* cubic diamond (C), arsenic at a substitutional site paired with nitrogen at a substitutional site (As_C–N_C), charge +1, spin 1/2, about Cs symmetry, nucleus: C with 4 C at 1.53 to 1.55 Å, 2.33 Å from the atom with the most spin, mean of 2 alike: DFT-HSE06 isotropic ¹³C hyperfine coupling constant 39.9 MHz, b(¹³C) (where A∥ = a + 2b) 3.80 MHz, Voronoi atomic spin population ρ 0.034 electrons, integrated s spin density inside the atomic PAW sphere 0.006 electrons, p-orbital spin population in the atom's PAW sphere 0.017 electrons
* gaseous BCl2(hmds)⁻, doublet, anion of: (bis(trimethylsilyl)amino)dichloroborane: ωB97X-D3(BJ) (remark: the ion is at best metastable) Hirshfeld charge on B -0.01 e, minimum Hirshfeld charge on a single Cl atom -0.25 e, highest q_Hirshfeld among the Cl atoms -0.23 e, Hirshfeld charge on the bis(trimethylsilyl)amido ligand -0.51 e, Hirshfeld ρ_s(B) 0.55, unpaired spin population on each chlorine from Hirshfeld analysis 0.10